First-principles data

| Compound | Space group | Method | Result |
|---|---|---|---|
| CrWP₂ | Imm2, No. 44 | DFT-r2SCAN | Cr-site μ_spin magnitude (incl. SOC) 2.10 μ_B |
| Cu₂AgK₃Br₈ | P-3m1, No. 164 | r2SCAN+U+rVV10 | plasma energy 1.11 eV; rms band velocity at the Fermi level 2.16 ×10⁵ m/s; ρλ 93.3 ×10⁻¹⁶ Ω m²; minimum unscreened plasma frequency 0.14 eV; ωp,max 1.36 eV; resistivity–mean free path product along the best axis 62.7 ×10⁻¹⁶ Ω m² |